1. Ti3Se4 (titanium selenide) (P6_3/m, no. 176), sulfur substitutional on selenium (4-fold site), 1 of 16 replaced: DFT (PBEsol) ΔE_sub -0.4 eV
2. Zr3S2Se4 (R3, no. 146), bromine substitutional on sulfur (site 2 of 2), 1 of 8 replaced: PBE+D3(BJ) (remark: doubtful) ΔE_sub -0.1 eV
3. ZrSnSe4 (zirconium tin selenide) (P2/m, no. 10), phosphorus substitutional on selenium (next to 2 Sn and 1 Zr), 1 of 16 replaced: DFT-LDA (remark: doubtful: it includes the strain energy of another functional's geometry) ΔE_sub 1.6 eV
4. ordered Hf0.25Zr0.25Ti0.5O2 (Pmm2, no. 25), fluorine substitutional on oxygen (site 4 of 8), 1 of 16 replaced: r2SCAN meta-GGA (remark: doubtful: it includes the strain energy of another functional's geometry) ΔE_sub 0.2 eV
5. Ti2CN (P4/mmm), Nb substituting for Ti (next to 2 C and 4 N), 1 in 16: PET-MAD-S 1.6 (machine-learned potential) ΔE_sub 1.3 eV
6. TaTeF2 (P4/mmm), Sb substituting for Te, 1 in 8: DFT (PBEsol) ΔE_sub 0.6 eV
7. roquesite (CuInS2), zinc substitutional on copper, 1 of 8 replaced: SevenNet-l3i5+D3(BJ) (machine-learned potential) ΔE_sub -0.4 eV
8. ordered AlP0.75As0.25 (Amm2, no. 38), carbon substitutional on arsenic, biaxial ε∥ = -1.2% on (001), doping level 1/4: PET-OMat-S (machine-learned potential) ΔE_sub 1.4 eV
9. ZrAs2 (zirconium arsenide) (Pnma, no. 62), bismuth substitutional on arsenic (7-fold site), 1 of 16 replaced: WC (remark: doubtful: it includes the strain energy of another functional's geometry) ΔE_sub 1.3 eV
10. ordered Al0.75In0.25N (Pm-3m, no. 221), titanium substitutional on indium, 1 of 4 replaced: DFT (PBE) ΔE_sub -4.2 eV
11. GaAlO3 (gallium aluminum oxide) (R3, no. 146), chlorine substitutional on oxygen (site 2 of 2), 1 of 24 replaced: DFT (PBEsol) ΔE_sub 5.5 eV
12. Nb3B2 (niobium boride) (P4/mbm, no. 127), phosphorus substitutional on boron, 1 of 12 replaced: revTPSS (remark: doubtful: it includes the strain energy of another functional's geometry) ΔE_sub -0.5 eV
13. ordered Mg0.5Cd0.25Zn0.25S (R3m, no. 160), antimony substitutional on sulfur (next to 1 Mg and 3 Zn), 1 of 16 replaced: DFT (PBEsol) ΔE_sub 3.0 eV
14. Pd2Si (palladium silicide) (P31m, no. 157), zinc substitutional on silicon (site 2 of 2), 1 of 9 replaced: MACE-MPA-0 (machine-learned potential) ΔE_sub 1.1 eV
15. WSiC2 (P3m1, no. 156), tantalum substitutional on tungsten (site 1 of 2), 1 of 8 replaced: LAK (remark: doubtful: it includes the strain energy of another functional's geometry) ΔE_sub -1.1 eV
16. β-TaNO (P2_1/c, no. 14), fluorine substitutional on oxygen, 1 of 8 replaced: SevenNet-l3i5 (machine-learned potential) ΔE_sub 0.3 eV
17. TaSiC2 (P6_3mc, no. 186), bismuth substitutional on silicon, 1 of 8 replaced: RPBE (remark: doubtful: it includes the strain energy of another functional's geometry) ΔE_sub 3.7 eV
18. ordered In0.4Al0.6Sb0.4As0.6 (Cm, no. 8), silicon substitutional on antimony (next to 1 Al and 3 In), 1 of 6 replaced: DFT-LDA (remark: doubtful: it includes the strain energy of another functional's geometry) ΔE_sub 0.7 eV
19. GeSi2 (P-3m1, no. 164), cobalt substitutional on silicon (next to 1 Ge and 3 Si), biaxially strained by -1.2% in the (0001) plane ({111} in cubic notation), substituted fraction 1/36: DFT-LDA (remark: doubtful: it includes the strain energy of another functional's geometry) ΔE_sub 1.0 eV
20. ordered Mg0.5Hg0.5Se0.5Te0.5 (R3m, no. 160), antimony substitutional on selenium, 1 of 7 replaced: MACE-MPA-0 (machine-learned potential) ΔE_sub 1.7 eV
21. TiMoSe2Te2 (P3m1), Br substituting for Te (next to 3 Ti), 1 in 8: PET-OMat-S (machine-learned potential) (remark: doubtful: it includes the strain energy of another functional's geometry) ΔE_sub -1.1 eV
22. beta-Ga2O3 (C2/m, no. 12), nitrogen substitutional on oxygen (site 3 of 3), 1 of 18 replaced: SevenNet-l3i5 (machine-learned potential) ΔE_sub 4.7 eV
23. CdZnSnO4 (cadmium zinc tin oxide) (Pmma, no. 51), bismuth substitutional on tin, 1 of 4 replaced: PBE+D3 (remark: doubtful: it includes the strain energy of another functional's geometry) ΔE_sub 2.3 eV
24. Li2IrReO6 (lithium iridium rhenium oxide) (R3, no. 146), molybdenum substitutional on rhenium, 1 of 4 replaced: DFT (PBE) (remark: doubtful: it includes the strain energy of another functional's geometry) ΔE_sub -0.9 eV
25. B1 LiH, sodium substitutional on lithium, 1 of 27 replaced: DFT (PBEsol) ΔE_sub 0.9 eV
26. rock-salt AgCl (Fm-3m), Zn substituting for Ag, 1 in 16: DFT (PBEsol) (remark: doubtful) ΔE_sub 0.0 eV
27. CaCo2As2 (I4/mmm), Cu substituting for Co, 1 in 10: DFT (PBEsol) ΔE_sub 0.7 eV
28. WTiS2Te2 (P-6m2, no. 187), arsenic substitutional on tellurium, 1 of 8 replaced: PET-OMat-S (machine-learned potential) (remark: doubtful: it includes the strain energy of another functional's geometry) ΔE_sub 0.3 eV
29. ordered Sc0.4In0.2Al0.4N (R3m, no. 160), zinc substitutional on indium, 1 of 4 replaced: DFT (PBEsol) ΔE_sub 0.6 eV
30. MoCoGe (molybdenum cobalt germanide) (P31m, no. 157), arsenic substitutional on germanium (next to 3 Co and 6 Mo), 1 of 9 replaced: MACE-MPA-0 (machine-learned potential) ΔE_sub -0.2 eV
31. Ga2AlAs3 (gallium aluminum arsenide) (Imm2, no. 44), indium substitutional on gallium, 1 of 10 replaced: DFT (PBEsol) ΔE_sub 0.3 eV
32. ThGeSe (I4/mmm, no. 139), gallium substitutional on germanium, 1 of 10 replaced: r2SCAN meta-GGA (remark: doubtful) ΔE_sub 0.5 eV